Task: estimate the HSE06 result for Ti substituting for Mo in Mo3Ir (space group Pm-3n) (1 in 24).
Answer: substitution energy -1.53 eV

Q: What does r2SCAN give for Ru substituting for Al (site 1 of 3) in TiAl2 (space group Cmmm) (1 in 24)?
A: The substitution energy is -0.24 eV.

Task: estimate the r2SCAN result for P at the As position (PAs) in tetragonal BaRh2SnAs (space group No. 107) (1 in 5).
Answer: substitution energy -0.53 eV

Q: What does r2SCAN give for Cu at the Ni position (CuNi) (next to 1 Pd and 6 Te) in rhombohedral CoPdNi2Te6 (space group No. 146) (1 in 6) (remark: doubtful: it relaxed to a cell whose proportions differ from the given one's by over 8%)?
A: The substitution energy is 0.48 eV.

Q: What does LDA give for N substituting for S (4-fold site) in BiSbOS2 (space group Cmme) (1 in 12) (remark: doubtful: it includes the strain energy of another functional's geometry)?
A: The substitution energy is 2.90 eV.

Q: What does SCAN+rVV10 give for Ti at the Bi position (TiBi) (site 2 of 3) in monoclinic Bi3InSe6 (space group No. 8) (1 in 9) (remark: doubtful: it includes the strain energy of another functional's geometry)?
A: The substitution energy is -2.05 eV.

Q: What does optB88-vdW give for F at the N position (FN) (site 2 of 2) in beta-NaFeO2-type magnesium silicon nitride (1 in 16) (remark: doubtful: it includes the strain energy of another functional's geometry)?
A: The substitution energy is 0.89 eV.

Task: estimate the PET-OMat-S (machine-learned potential) result for In at the Co position (InCo) in fluorite-type cobalt disilicide (space group No. 225) (1 in 16).
Answer: substitution energy 3.90 eV

Q: What does r²SCAN+SOC give for Zr at the Hf position (ZrHf) (site 2 of 3) in orthorhombic Hf3TaN4 (space group No. 25) (1 in 12)?
A: The substitution energy is -0.13 eV.

Q: What does LDA give for Cu at the Pt position (CuPt) in orthorhombic La2PtAuZn4 (space group No. 38) (1 in 4) (remark: doubtful: it includes the strain energy of another functional's geometry)?
A: The substitution energy is 1.63 eV.

Q: What does BEEF-vdW give for Au at the Pd position (AuPd) (next to 1 In, 6 Pd and 7 Ti) in trigonal Ti2Pd3In (space group No. 164) (1 in 18)?
A: The substitution energy is 0.40 eV.

Q: What does r2SCAN give for Fe substituting for Ni in Nb3Ni (space group Pm-3n) (1 in 8)?
A: The substitution energy is 0.67 eV.